Simulation summary

formula & system & theory & remark & stable charge with the Fermi level at the VBM of 4H-SiC [e] & stable charge with the Fermi level at the CBM of 4H-SiC [e] \\
\hline
a C vacancy near the interface of SiO2 on the polar faces of 4H-SiC & 0.6 Å into the 4H-SiC from interface 2, the C face, (000-1), of 4H-SiC against SiO2, at a site bonded to 4 Si & HISS & one site in one model; shallow levels aren't counted; the defect moves or rebonds away from this site & 2 & -2 \\